- the aqueous cleavage of the Si-O bond of SiF3-OSiH3 (a cluster model of SiO2) by H3PO4, 1 further explicit water, etchant at 1 mol/L, associative path: PBE0-D3(BJ)/SMD//B3LYP-D4 (remark: this method missed its lab check; in ωB97M-V/SMD it lies below a neighboring minimum, so is no barrier from that side) activation free energy from the separated reactants to the first transition state (Si–O bond formation) at 25 °C 25.8 kJ/mol, ΔG(separated reactants → H-transfer TS3) at 25 °C 35.0 kJ/mol
- alpha-Al2O3 (space group #167), Ge_Al-Si_Al pair, ground-state configuration in each charge state: HSE06 hybrid DFT (remark: not checked against measurements) (2−/0) charge transition level above the VBM 6.68 eV, d(E_T − E_V)/dp, 0/-2 level 48 meV/GPa, pressure coefficient of the depth of the (0/-2) charge transition level below the conduction band edge 3 meV/GPa
- gallium phosphide (GaP), Si_Ga-Te_P pair, charge 0, atom: Ga with 3 P at 2.33 to 2.35 Å and 1 Te at 2.61 Å, 2.6 Å from the defect: r2SCAN ΔSCF (remark: such values missed their lab check, which had only other elements; one k-point can split like atoms by about 0.3 eV) E_B(Ga 2p) − E_B(Ga 2p, perfect crystal) 0.10 eV, Ga 2p initial-state CLS vs. defect-free bulk 0.14 eV, core-hole screening component of the gallium 2p XPS chemical shift vs. the defect-free crystal -0.04 eV
- attack by H2O2, with retention of its O–O bond, that ruptures the W–O bond of a WO2(OH)-OWO2OH cluster representing WO3 in aqueous medium, pathway with the entering group first bound to the metal, at 1 M etchant with 3 more explicit waters: PBE0-D3(BJ)/SMD//B3LYP-D4 (remark: this method missed its lab check; the change with temperature is unreliable; the metal has fewer neighbors than in many solids, so may react far more easily than its film; the metal may hold too few waters; ωB97M-V's barriers on metals are below measured ones; forms with a further bridge, which can be much lower, were left out) log10 of the Eyring rate constant per bond (s⁻¹) at 80 °C and 1 M etchant 5.7
- CH3O adsorbed on Ru(0001) precovered with 3.1 Me-amd per nm², 1.59 nm² cell, Me-amd: N,N'-dimethylacetamidinate: optB88-vdW//rev-vdW-DF2 (remark: the same calculation in rev-vdW-DF2 missed its lab check on clean surfaces) ΔE_f (vs. CH4(g), H2O(g), H2(g)) 1.01 eV
- amorphous Ga-Zn oxide (Ga:Zn = 2:1), Ga atom (neighbours O at 1.83, 1.85 and 1.85 Å; nearest metal Ga at 2.81 Å; 3.41 Å from the defect) with the most spin in its sphere at an O vacancy holding one H (charge 0; as H on metal; the missing O was bonded to 2 Ga and 1 Zn; nearest metals Ga at 1.6 Å, Zn at 1.8 Å, Ga at 3.0 Å, Zn at 3.3 Å and Ga at 3.4 Å): LAK on r2SCAN geometries (remark: a learned potential made the glass; this form is never the stable one in HSE06) spin-up minus spin-down s-electron count in the atomic PAW sphere 0.076 electrons, p-orbital spin population in the atom's PAW sphere 0.093 electrons, local d spin magnetization in the PAW sphere 0.012 electrons
- monoclinic HfO2, In_Hf-In_Hf pair, ground-state configuration in each charge state: HSE06 hybrid DFT (remark: not checked against measurements) minimum principal component of the elastic dipole tensor for q = 0 (positive = expansive) 1.5 eV, intermediate eigenvalue of the elastic dipole tensor in charge state 0 (positive for lattice expansion) 8.6 eV, highest principal component of the elastic dipole tensor, P_max (charge state 0, positive for expansion of the host) 14.6 eV
- beta-Ga2O3 (space group C2/m), Mg on Ga's site next to N on O's site, charge +3, spin 1/2, on the O site with 3 Ga at a mean 1.91 Å and the Ga site with 6 O at a mean 2.00 Å, about C1 symmetry, nucleus: Ga with 6 O at 1.89 to 2.25 Å, 3.01 Å from the atom with the most spin: HSE06 hybrid DFT C_Q(⁶⁹Ga) 23.2 MHz, nuclear quadrupole coupling asymmetry η 0.34, atomic spin population (Voronoi partitioning) 0.001 electrons
- polar orthorhombic HfO2 (space group Pca2_1) with compensating V_O on 1.56% of O sites and La on 6.25% of cation sites, the dopants filling adjacent cation planes normal to the b axis in turn, Hf30La2O63 supercell, cell shape and volume relaxed to zero stress: r2SCAN+rVV10 mean Born effective charge on La atoms 4.27 e, mean Born effective charge on Hf atoms 5.18 e, mean Born effective charge on O atoms -2.60 e
- C_O + F near the interface of amorphous SiO2 on amorphous InGaZnO4, 1.7 Å from interface 1 on the amorphous InGaZnO4 side: HISS (remark: one site in one model; includes a wider rearrangement of the stack; an unsure charge correction; not checked against measurements) energy released on binding a free F atom, with the defect in charge state +5 both before and after 5.48 eV
- Si, Au_Si-Sb_Si pair, charge +1, spin 1/2, about Cs symmetry, nucleus: Si with 4 Si at 2.35 to 2.37 Å, 6.07 Å from the atom with the most spin, mean of 2 alike: DD-PBE0 on HSE06 geometries (remark: the ground state is unsure) atomic spin population (Voronoi partitioning) 0.033 electrons
- CH3CHCHC* → CH2CHCHC* + H* on the Si-terminated (10-11) surface of hexagonal MoSi2: harmonic transition-state theory on optB88-vdW//rev-vdW-DF2 (remark: the same calculation in rev-vdW-DF2 missed its lab check on barriers) base-10 logarithm of the forward reaction rate constant in s⁻¹ at 200 °C 0.8, base-10 logarithm of the forward reaction rate constant in s⁻¹ at 300 °C 2.9, base-10 logarithm of the forward reaction rate constant in s⁻¹ at 400 °C 4.4, log10 of the reverse rate coefficient in s⁻¹ per surface site at 300 °C, for unit coverages of the reacting species 2.3
- zircon-type HfSiO4, F_O center, μ_tot(q = 0) = 1 μB, μ_tot(q = -1) = 0 μB: DD-r2SCAN (remark: one charge is never the lowest (negative U); such barriers missed their lab check, and real ones can be far lower) classical electron capture barrier at charge 0 from the configuration coordinate diagram 0.13 eV, electron capture barrier from Marcus theory (initial charge state 0) 0.10 eV, ΔE_b for h⁺ capture (Marcus), initial charge state -1 1.70 eV
- gallium nitride (GaN), In_Ga-H_i pair, total magnetization (μB): 1 for q = 0, 0 for q = -1, metastable minimum for q = 0: HISS + one-dimensional multiphonon theory with HSE06 coupling (remark: one charge is never the lowest (negative U); the pair isn't bound at some charges; other routes probably dominate; such values missed their lab check badly, and real capture can be far faster) direct multiphonon-emission cross section for valence-band hole capture at 300 K, q = -1 6.4e-21 cm²
- the reaction CHCCHO* + O* → CHCCO* + OH* on Rh(100): harmonic transition-state theory on r2SCAN+rVV10//rev-vdW-DF2 (remark: the same calculation in rev-vdW-DF2 missed its lab check on barriers) log10 of the site-normalized forward rate constant in s⁻¹ at unit coverages, 200 °C -0.9, log10 of the site-normalized forward rate constant in s⁻¹ at unit coverages, 300 °C 1.7, log10 of the site-normalized forward rate constant in s⁻¹ at unit coverages, 400 °C 3.5, log10 of the reverse rate coefficient in s⁻¹ per surface site at 300 °C, for unit coverages of the reacting species 1.4
- Al adatom on Ir(100): transition-state theory on RPBE with r2SCAN+rVV10's prefactor (remark: the same calculation in r2SCAN+rVV10 missed its lab check on barriers) site-to-site jump frequency per path along the easiest direction at 25 °C 1.8e-05 s⁻¹, site-to-site jump frequency per path along the easiest direction at 100 °C 0.064 s⁻¹, site-to-site jump frequency per path along the easiest direction at 250 °C 720 s⁻¹, site-to-site jump frequency per path along the easiest direction at 400 °C 130000 s⁻¹
- amorphous indium zinc oxide with an atomic In:Zn ratio of 1:5, O atom (bonded to 1 In and 3 Zn; 3.86 Å from the defect) at an O vacancy holding one H (charge -1; as H on metal; the missing O was bonded to 1 In and 3 Zn; nearest metals Zn at 1.7 Å, Zn at 1.9 Å, In at 2.1 Å, Zn at 2.6 Å and Zn at 2.9 Å): LAK on r2SCAN geometries (remark: such values missed their lab check; a learned potential made the glass; it may ionize in a larger cell; metals trap two of the electrons, and in HSE06 such forms are almost never as stable as charge +1) ¹⁷O QCC (C_Q) -2.51 MHz
- c-BN, S_N-V_B pair, charge +1, spin 1/2, about Cs symmetry, nucleus: N with 3 B at 1.53 to 1.56 Å, 2.86 Å from the atom with the most spin: r2SCAN on HSE06 geometries (remark: may be spin-contaminated; in a test radical the isotropic part was over 25% off the all-electron value) isotropic ¹⁴N hfcc -59.6 MHz, dipolar hyperfine coupling T of ¹⁴N (A∥ = A_iso + 2T) -27.6 MHz
- gaseous Cr(CO)4(CNMe)⁺, quartet, cation of: tetracarbonyl(methyl isocyanide)chromium: ωB97X-D3(BJ) (remark: a ground state's spin is unsure) center-to-ligand d_min(Cr–C) 2.022 angstrom, longest Cr(center)–C(ligand) distance 2.162 angstrom, min ∠C-Cr-C 88 degrees, largest ∠C–Cr–C 162 degrees
- bare InAs(111)B-(2×2), reaction HCl(g) → Cl* + H* (dissociative adsorption) at two atoms of one trimer (bare As and bare As), lateral cell area of 1.92 nm²: r2SCAN+rVV10 Cl-As distance in the product between the atoms that were meant to bond 2.79 Å, interatomic distance of the newly created H-As bond in the reaction product 1.50 angstrom
- amorphous In-Ga-Zn oxide (In:Ga:Zn = 2:1:1), In atom (bonded to 5 O at 2.00 to 2.36 Å), defect-free, quenched sample 8: r2SCAN with semicore states (remark: such values missed their lab check, which had only other elements; a learned potential made the glass) ¹¹⁵In nuclear quadrupole coupling constant (C_Q) -227 MHz
- aqueous [Ag(CH2N5)(OH)]⁻, linear, singlet, ligand bound by 1 ring N; ligand, in any protonation state: 5-aminotetrazolate: B3LYP-D4/C-PCM with 12 explicit outer waters average distance from silver to the nitrogen donor in the ligand's ring 2.093 angstrom, average Ag–O(hydroxide) bond length 2.092 angstrom, number of H-bonds donated to outer-shell waters 3, hydrogen-bond number N_HB (donor: outer waters, acceptor: solute) 5
- monoclinic ZrO2, Al_Zr-F_O pair, charge +1, spin 1/2, on the O site with 3 Zr at a mean 2.09 Å, about C1 symmetry, nucleus: Al with 5 O at 1.85 to 1.98 Å, part of the defect, 2.93 Å from the atom with the most spin: PBEsol on HSE06 geometries (remark: a lower, rearranged state exists) ²⁷Al nuclear quadrupole coupling constant (NQCC) 9.93 MHz, atomic spin population (Voronoi partitioning) -0.003 electrons
- MgZn3Se4 (space group P-43m), Sb on Se's site, an ordered alloy, with the pure elements as reservoirs: r2SCAN with HSE06 band edges (remark: not checked against measurements) defect formation energy with E_F halfway between the VBM and CBM 2.94 eV, equilibrium charge state for a mid-gap Fermi level 0.00 e
- isolated Mo(ads) at step B (triangular microfacet) of Pd(111): transition-state theory on r2SCAN+rVV10 with PBEsol's prefactor (remark: this method missed its lab check on barriers; the adatom is metastable, as it's lower once it enters or rearranges the surface; functionals disagree on its spin; the slab's magnetism may be an artefact; only a scale, as the barrier is under 3 kT) adatom jump rate per path on the terrace at 100 °C 2.7e+11 s⁻¹, adatom jump rate per path on the terrace at 250 °C 6e+11 s⁻¹, adatom jump rate per path on the terrace at 400 °C 9.4e+11 s⁻¹
- amorphous 1:2:1 indium-gallium-zinc oxide, Ga atom (bonded to 5 O; 3.85 Å from the defect) at an O vacancy holding one H (charge +1; as H on metal; the missing O was bonded to 1 In and 2 Ga; nearest metals Ga at 1.8 Å, Ga at 2.2 Å, In at 3.3 Å, In at 3.4 Å and Ga at 3.5 Å): LAK on r2SCAN geometries (remark: such values missed their lab check; a learned potential made the glass; the sign means little, as η is near 1) ⁷¹Ga quadrupolar coupling constant C_Q 22.1 MHz
- cubic nickel silicide (NiSi2) (space group #225), neutral V_Si center: r2SCAN meta-GGA (remark: not checked against measurements) formation energy referenced to bulk Si 0.17 eV
- OH-decorated Si dangling bond with three Si back-bonds near the HfSiO4/Si(001) interface, bottom interface Si(001)/HfSiO4, no. 2, 0.6 Å on the Si side: HISS (remark: one site in one model; shallow levels aren't counted; a lower structure may be missing; its depth differs with its charge) charge state of lowest formation energy over the whole Si band gap 0.00 e
- Li substituted at the Ru position in non-crystalline Ru50Zr50, avg. over sites: r2SCAN meta-GGA (remark: not checked against measurements; a learned potential made the glass) substitution energy relative to bulk Li and bulk Ru 0.96 eV
- amorphous La2Si2O7 network, reaction Si-O + NH3 → Si-NH2 + H-O of one molecule with one Si-O bond, at one 1.64 Å bond picked for a low product, with the attacked Si bonded to 4 O, and the leaving O to 1 Si and 2 La at angles of 86° and 165° to the bond, with the molecule beside it, before it reacts: r2SCAN+rVV10 (remark: a learned potential made the glass; other bonds change too) Bader atomic charge Q of the attacked silicon centre 3.21 e, partial charge (Bader) on the leaving O -1.56 e, Bader charge on the N atom of the molecule -1.30 e, transferred-H Bader charge 0.42 e
- Ti-N bond breaking by aqueous HF etchant on surface-oxidized Ti nitride (surface cluster model TiF3-NHTi(OH)3), pathway with the entering group first bound to the metal, at 1 M etchant with 3 more explicit waters: ωB97M-V/SMD//B3LYP-D4 (remark: this method missed its lab check; the metal has fewer neighbors than in many solids, so may react far more easily than its film; the metal may hold too few waters; ωB97M-V's barriers on metals are below measured ones; forms with a further bridge, which can be much lower, were left out) Gibbs free energy of activation ΔG‡ at 25 °C for the greatest climb from the reactants or any previously reached minimum 34.8 kJ/mol, log10 of the Eyring rate constant per bond (s⁻¹) at 25 °C and 1 M etchant 6.7
- tetragonal (P42/nmc) HfO2 with C on 1.56% of the anion sites and compensating vacancies on 1.56% of the O sites, stress-free, Hf32CO62 cell: HSE06 hybrid DFT (remark: not checked against measurements; the tetragonal cell is distorted, and is tetragonal only on average) shortest pseudocubic lattice parameter 5.082 angstrom, intermediate pseudocubic lattice parameter 5.084 angstrom, largest pseudocubic lattice parameter 5.183 angstrom